| crystal | symmetry | case | theory | remark | result | measured |
|---|---|---|---|---|---|---|
| rhombohedral In$_2$TeSe | R3m | 2D sheet, 1 ML | r²SCAN | doubtful: it includes the strain energy of another functional's geometry | formation energy -0.5 eV per atom | - |
| α-LiAlO2 | R-3m | (10-10) surface, 8.2 Å film | PBEsol+D3 | - | calculated band gap 0.0 eV | - |
| trigonal ZnHgCdSe$_3$ (11-20) | P3m1 | film 6.4 angstroms in thickness | GGA-PBEsol | - | calculated smallest direct gap 1.252 eV | - |
| β-HgS | F-43m | - | LDA | doubtful | shear modulus (Hill average) 13.76 GPa; Young's modulus (Hill average) 38.63 GPa; elastic constant C11 75.11 GPa; elastic constant C12 62.78 GPa; elastic constant C44 23.35 GPa; Poisson's ratio (Hill average) 0.404 | C11 81.3 GPa (β, 300 K), C12 62.2 GPa (β, 300 K), C44 26.4 GPa (β, 300 K) |
| trigonal AlGaAs$_2$ | P3m1 | cadmium incorporated on the gallium sublattice (Cd$_{Ga}$) (site 3 of 3), site fraction 1/9 | GGA-PBE | doubtful: it includes the strain energy of another functional's geometry | substitution energy 1.1 eV | - |
| orthorhombic HfO$_2$ (100) | Pca2$_1$ | film 10.4 angstroms in thickness | HSE06@PBE | - | electron affinity 2.5 eV | HfO2 (phase not stated): electron affinity 2.7 eV |
| rhombohedral Rh$_2$O$_3$ (0001) | R-3c | film 9.3 angstroms in thickness | r2SCAN+D3(BJ) | - | ionization potential 5.1 eV | - |
| monoclinic Zn$_2$TeSe | Cm | - | Stillinger-Weber (force field) | - | shear modulus (Hill average) 31.46 GPa; Young's modulus (Hill average) 82.70 GPa; highest zone-centre vibration of the computed cell 319.2 cm⁻¹ | - |
| tetragonal NbPO$_5$ | P4/nmm | - | GGA-PBE | - | lattice constant a 6.486 Å; lattice constant c 4.216 Å | - |
| rhombohedral PtCdF$_6$ | R-3 | neutral platinum vacancy (V$_{Pt}$), relative to the pure elements, supercell of 32 atoms | SevenNet-0 (machine-learned potential) | - | formation energy 9.3 eV | - |
| tetragonal In$_2$SbBi | P4mm | neutral bismuth antisite on the indium site (Bi$_{In}$), relative to the pure elements, supercell of 32 atoms | PBE+D3(BJ) | - | formation energy 0.4 eV | - |
| monoclinic Ge$_2$Si (100) | C2/m | d$_{slab}$ = 17.8 Å, hydrogen termination | r²SCAN | - | ionization potential 4.4 eV | - |